DFT results

NbReS2Te2 (Pmn21) (+2.4% biaxial strain in the (001) plane, other dimensions held) was studied in r2SCAN+D3(BJ), where its average nearest-neighbour interatomic distance equals 2.536 Å, its shortest Nb nearest-neighbour distance equals 2.422 Å and its maximum first-shell bond length around niobium equals 2.917 Å. NaLaNi4Si2 (P-6m2) was studied in PBEsol, where its ΔH_f equals -0.4 eV atom⁻¹. C3Sn2Zn2 (R3m) (in the Cd2Sn2C3 lattice) was studied in PBE, where its theoretical E_gap equals 0.0 eV. ordered W0.5Mo0.5S2 (P-6m2) (+1.5% equibiaxial strain in (0001)) was studied in PBE+D3(BJ), where its strain along the (0001) plane normal equals -0.490 %. Within PBE, H3KTi (Pm-3m) (in the KVH3 lattice) is found to have an average nearest-neighbour interatomic distance of 2.104 Å and a mean distance d_avg of the 6 nearest atoms from the Ti site of 1.943 Å. Au4BiPb (F-43m) (+1.6% equibiaxial strain in (001)) was studied in MACE-MPA-0 (machine-learned potential), where its volume per atom equals 23 Å³/atom. magnesium tin nitride (I-42d) was studied in PBEsol, where its volume per atom equals 14 Å³/atom. AsBa2S6Ta (R-3) was studied in PBE, where its volume per atom equals 24 Å³/atom.